Simulation summary

We ran HSE06 on mercury at the gallium position (Hg_{Ga}) in Fe₂CoGaC in P2/m, no. 10 (1 in every 6 substituted) (remark: doubtful: the cell isn't fully relaxed) and found that its density of states within about 0.4 eV of the Fermi level is 0.257 states/eV per atom, its spin polarisation near the Fermi level is 6.52 %, its net spin moment of the cell is 41.34 μB and its largest spin moment on one atom is 2.820 μB.
When PdN2O6 in P21/c is calculated with optB88-vdW, the calculated smallest direct gap is 1.500 eV.
We ran mBEEF on iridium at the silver position (Ir_{Ag}) in silver tetracyanoborate (AgBC₄N₄) in P4̄3m, no. 215 (1 in every 4 substituted) and found that its calculated widest gap near the Fermi level is 2.833 eV and its calculated gap between filled and empty levels is 2.833 eV.
We ran PBEsol on a (001) slab of TiTaMo₂ in Cmcm, no. 63 (6.7 Å thick film) and found that its surface energy is 2.67 J/m2.
We ran PBEsol on LaYAg2 in P4/mmm and found that its formation energy is -0.29 eV/atom.
When AgIr2Cu21 in P2/m is calculated with PBEsol, the density is 10.67 g/cm³, the mean distance to the nearest neighbour is 2.508 Å, the lattice constant a is 4.389 Å, the lattice constant b is 10.30 Å, the lattice constant c is 6.297 Å and the β of the conventional cell is 92.40 °.
We ran LDA on a (010) slab of MnAlB in C2/m, no. 12 (7.3 Å thick film) and found that its net magnetic moment is 0.45 μB/atom.
When BaSi7P10 in P1 is calculated with r2SCAN, the formation energy is -0.37 eV/atom.
We ran r2SCAN on lead at the aluminum position (Pb_{Al}) (5-fold site) in La₂Ag₂Al₃ in C2/m, no. 12 (1 in every 12 substituted) and found that its density of states within about 0.4 eV of the Fermi level is 0.569 states/eV per atom.
We ran PBEsol on Zr₂In in P6₃/mmc, no. 194 and found that its volume is 21.6 Å³/atom.
When a (112̄0) slab of ordered InP₀.₂₅Sb₀.₇₅ in R3m, no. 160 (4.5 Å thick film) is calculated with r2SCAN+D3(BJ), the electron affinity is 3.65 eV.
We ran r2SCAN on Pb₂ZrSnO₆ in R3, no. 146 and found that its volume is 14.1 Å³/atom.
We ran HSE06 on a (112̄0) slab of ordered Ga₀.₈Al₀.₂As₀.₈Sb₀.₂ in R3m, no. 160 (6.1 Å thick film) and found that its surface energy is 0.67 J/m2.
We ran HSE06 on the (100) surface of Pt2AuGa2 in P4/mbm (7.4 Å film) (remark: doubtful: it includes the strain energy of another functional's geometry) and found that its surface energy is 1.32 J/m2.
When Mg₃Zn₃S₅Se in P1, no. 1 is calculated with HSE06, the mean distance from Mg to its 4 nearest neighbours is 2.463 Å.
When a (110) slab of Li₂CaBr₄ in C2/m, no. 12 (8.1 Å thick film) is calculated with rMGGAC, the electron affinity is 1.66 eV.
We ran HSE06 on Hf₄Ta₄MnRu₇ in P4̄3m, no. 215 (remark: doubtful: it includes the strain energy of another functional's geometry) and found that its energy of mixing from HfTaMn2 and HfTaRu2 in the Fm-3m structure is -46.97 meV/atom.
We ran HISS on a 2D sheet of RhSbS₃ in P2₁/m, no. 11 (3L) and found that its electron affinity is 4.53 eV.
When Zr₃FeAl₃Si₂ in P31m, no. 157 is calculated with LAK, the density of states within about 0.4 eV of the Fermi level is 0.567 states/eV per atom.
We ran PBEsol on Sr₂P in R3̄m, no. 166 and found that its volume is 40.7 Å³/atom.
When a (100) slab of ordered Cd₀.₈Zn₀.₂Te in I4̄, no. 82 (10.1 Å thick film) is calculated with PBEsol, the ionization energy is 5.11 eV.
When a (001) slab of iron dititanate (FeTi₂O₅) in Cmcm, no. 63 (15.0 Å thick film) is calculated with HLE16, the net magnetic moment is 0.50 μB/atom.
When the (110) surface of VMo in Pm-3m (10.7 Å film) is calculated with vdW-DF3-opt2, the work function is 4.83 eV.
We ran HSE06 on germanium at the carbon position (Ge_{C}) in Ti₂AlC MAX phase (1 in every 8 substituted) and found that its density of states within about 0.4 eV of the Fermi level is 0.301 states/eV per atom.